Crystal  Space group  Case  Theory  Formation energy per atom [eV atom⁻¹]
cubic Ir31Cu intermetallic  Pm-3m, #221  treated as non-magnetic  DFT (r2SCAN)  0.0
cubic LiHfPtAl intermetallic  F-43m, #216  -  DFT (r2SCAN)  -0.9
triclinic KV15F48 (potassium vanadium fluoride)  P-1, #2  -  r2SCAN+U  -3.1
monoclinic K3AgHgSb2 (potassium silver mercury antimonide)  Pc, #7  -  DFT (r2SCAN)  -0.4
cubic Ni3In3Ga4 intermetallic  Im-3m, #229  -  DFT (r2SCAN)  -0.2
FeScSi2O7  C2  -  r2SCAN+U  -3.0
trigonal Hf12Al4C9 (hafnium aluminum carbide)  P-31m, #162  -  DFT (r2SCAN)  -0.8
triclinic MnIn(PO4)2  P-1, #2  -  r2SCAN+U  -2.3